DFT results

## antiparallel bilayer of H-WTe2 on PtS2 midway between AbC AcA and AbC BaB stacking, sites labeled bottom to top, uppercase for anions and lowercase for cations, strained to the same lattice parameter
r²SCAN+rVV10 results
remark: not checked against measurements
energy relative to AbC AcA stacking: 30.76 meV per unit cell
vertical distance between the nearest atomic planes of adjacent layers: 3.362 angstrom
electrostatic potential of the top vacuum region relative to the bottom one: 277.9 mV